When CuSnGe2O6 (space group No. 146) is calculated with r2SCAN+rVV10, the theoretical density is 6.245 g/cm³, the mean nearest-neighbour (NN) spacing is 1.920 Å, the lattice parameter a is 5.036 Å, the cell parameter along the c axis is 15.38 Å and the ⟨d⟩ from the Cu site to its 3 NNs is 1.972 Å.
We ran DFT (r2SCAN) on LiCuZnSnS2Se2 (space group P1) and found that its theoretical density is 4.499 g/cm³, its mean nearest-neighbour (NN) spacing is 2.363 Å, its lattice parameter a is 5.558 Å, its unit-cell edge length b is 5.561 Å, its cell parameter along the c axis is 6.890 Å and its avg. distance from Cu to its 4 NNs is 2.359 Å.
We ran DFT (r2SCAN) on YZrSnC (space group No. 187) and found that its theoretical density is 6.461 g/cm³, its mean nearest-neighbour (NN) spacing is 2.580 Å, its lattice parameter a is 3.482 Å, its cell parameter along the c axis is 15.22 Å and its ⟨d⟩ from the Y site to its 3 NNs is 2.482 Å.
We ran DFT (r2SCAN) on Li2GaBO4 (space group I-4) and found that its theoretical density is 3.701 g/cm³, its mean nearest-neighbour (NN) spacing is 1.655 Å, its lattice parameter a is 4.344 Å, its cell parameter along the c axis is 7.531 Å and its average distance from the O site to its first coordination shell is 1.491 Å.